DFT results

orthorhombic TiSi₂ [Cmcm, No. 63], off-center Pt on the Ti site; DFT (r2SCAN); relaxation volume V_rel calculated with a supercell of 216 lattice sites 7.6 Å³; nearest defect atom–Si distance 2.30 Å; Pt defect-atom offset from the site center, Δr 0.75 Å; Bader charge on the Pt point-defect atom -1.62 e
MgO [Fm-3m], vacancy of Mg next to a vacancy of O, in its lowest form at each charge; DD-r²SCAN (remark: not checked against measurements); V_rel (q = 0) 3.8 Å³; biaxial strain coefficient of the defect formation energy ((001) plane, tensile positive), lowest value over all orientations, charge state 0 -122 meV/%; upper bound over defect orientations of the formation energy change per unit tensile biaxial strain in the (001) plane, defect charge 0 -30 meV/%; strain sensitivity of the defect formation energy under [110] uniaxial tensile stress, signed minimum over orientations (q = 0) -57 meV/%; rate of change of the formation energy with uniaxial-stress tensile strain along [110], q = 0, highest value over orientations -14 meV/%
Nb [Im-3m], interstitial H, most stable site, H next to 4 Nb; DFT (r2SCAN) (remark: rough, from a coarse k-mesh); trace of the relaxation volume tensor 3.1 Å³
4H-SiC, O_C defect, lowest-energy configuration for each charge state; DD-r²SCAN (remark: not checked against measurements); defect relaxation volume in charge state +1 at EF = E_VBM 1.3 Å³; trace of the relaxation volume tensor for q = +1, EF at the CBM 1.8 Å³; strain derivative of the defect formation energy, dE_f/dε, for biaxial tension in the (001) plane, q = +1, EF at the VBM -113 meV/%; dE_f/dε for uniaxial stress ∥ [100] (ε > 0 in tension, q = +1, EF = E_VBM, min. over orientations) -81 meV/%; max. dE_f/dε over orientations (uniaxial stress ∥ [100], tensile ε > 0, q = +1, EF = E_VBM) 27 meV/%